Computed values

With r2SCAN+rVV10, we obtain for Ru1 Se4 (space group C2/m) (+3% biaxial strain in the (001) plane, other dimensions held) an avg. NN distance rNN of 2.450 angstrom, a shortest center-to-vertex distance in the Se coordination polyhedron of 2.434 angstrom and a maximum distance from Se to its first-shell neighbors of 2.591 angstrom.

With r²SCAN, we obtain for BaRuN3 (space group C2/m) a density of 4.700 g/cm³, an avg. NN distance rNN of 1.785 angstrom, a length of lattice vector a of 11.49 angstrom, a lattice constant b of 4.808 angstrom, a unit-cell edge length c of 7.179 angstrom and a ∠(a, c) of the conventional cell of 92.52 deg.

With PBEsol, we obtain for Ag2 F5 O1 Sb1 (space group Imm2) (remark: doubtful) a hole effective mass mh* harmonically averaged over directions of 8.448 m_0.

Calculations on Cd2 O3 Te2 Zn3 (space group P1) with r²SCAN yield a theoretical smallest direct gap of 0.634 eV.

With r²SCAN, we obtain for FePtSb6 (space group C2/m) (remark: doubtful: the gap is so narrow that the bands may be inverted) a hole effective mass mh* harmonically averaged over directions of 0.059 m_0.

With r²SCAN, we obtain for Cr1 Mn2 S6 Si1 (space group R3) (on the lattice of Mn2CrGeS6) a DOS within ~0.2 eV of EF of 0.289 states/eV per atom, a spin polarisation near the Fermi level of 97.88 % and a highest spin magnetic moment among all atomic sites of 4.231 μB.

Calculations on Ge1 Sc2 Se4 (space group P1) (P1 order with 50% unlike pairs) with HSE06 yield a density of 4.661 g/cm³, an avg. NN distance rNN of 2.647 angstrom, a length of lattice vector a of 7.410 angstrom, a lattice constant b of 7.597 angstrom and a unit-cell edge length c of 7.828 angstrom.

With HSE06, we obtain for CsK2InBr4 (space group I4/mmm) (at 1 GPa) a mean atomic volume of 38.3 Å³/atom.

Calculations on In12 Mn1 (space group Im-3) (at 1 GPa) with r²SCAN yield a magnetic moment per atom of 0.29 μB per atom.

With rev-vdW-DF2, we obtain for WMoAs2Br2 (space group P3m1) (-1% biaxial strain in the (0001) plane) a mean atomic volume of 20.1 Å³/atom.

Calculations on CaYZn2Ga2 (space group P-3m1) with MS1 (remark: doubtful: it includes the strain energy of another functional's geometry) yield an E_form of -0.54 eV atom⁻¹.

Calculations on Pd3 S3 Se2 Te1 (space group P3m1) with r2SCAN+D3(BJ) yield a mean atomic volume of 19.0 Å³/atom.